First-principles data

crystal	case	theory	remark	result
amorphous InGaZnO4	In atom (bonded to 6 O; 3.53 Å from the defect) at an O vacancy (charge 0; the missing O was bonded to 1 In, 1 Ga and 1 Zn; nearest metals In at 1.8 Å, Zn at 1.9 Å, Ga at 2.3 Å, In at 2.9 Å and In at 3.5 Å)	HSE06 on r2SCAN geometries	such values missed their lab check, which had only other elements; a learned potential made the glass	¹¹⁵In quadrupole coupling C_Q (eQV_zz/h) 122 MHz
amorphous In-Ga oxide (In:Ga = 3:1)	In atom (bonded to 5 O; 3.19 Å from the defect) at an O vacancy (charge +2; the missing O was bonded to 4 In; nearest metals In at 2.3 Å, In at 2.3 Å, In at 2.5 Å, In at 3.0 Å and In at 3.2 Å)	r²SCAN	such values missed their lab check, which had only other elements; a learned potential made the glass; includes a lasting rearrangement of the glass; the sign means little, as η is near 1	¹¹⁵In quadrupole coupling C_Q (eQV_zz/h) 201 MHz; quadrupolar asymmetry parameter ηQ 0.95
non-crystalline In₂O₃	In atom (bonded to 5 O; 2.58 Å from the defect) at interstitial H (charge -1; as H on metal; nearest metals In at 1.9 Å, In at 1.9 Å, In at 2.6 Å, In at 2.6 Å and In at 3.8 Å)	HSE06 on r2SCAN geometries	such values missed their lab check, which had only other elements; a learned potential made the glass; usually not the lowest form at this charge	¹¹⁵In quadrupole coupling C_Q (eQV_zz/h) 201 MHz
In-Ga-Zn oxide (amorphous, 4:2:3 metal atomic ratio)	In atom (bonded to 5 O at 2.07 to 2.27 Å), pristine, quenched model 4	r²SCAN	such values missed their lab check, which had only other elements; a learned potential made the glass	¹¹⁵In quadrupole coupling C_Q (eQV_zz/h) 202 MHz; quadrupolar asymmetry parameter ηQ 0.76
In-Ga-Zn oxide (amorphous, 4:1:1 metal atomic ratio)	In atom (bonded to 5 O and 1 H; to 6 O without the defect; 2.32 Å from the defect) at interstitial H (charge -1; as H on metal; nearest metals Zn at 1.7 Å, In at 2.3 Å, In at 2.4 Å, In at 2.5 Å and In at 3.0 Å)	r²SCAN	such values missed their lab check, which had only other elements; a learned potential made the glass; usually not the lowest form at this charge; includes a lasting rearrangement of the glass	¹¹⁵In quadrupole coupling C_Q (eQV_zz/h) 196 MHz; quadrupolar asymmetry parameter ηQ 0.74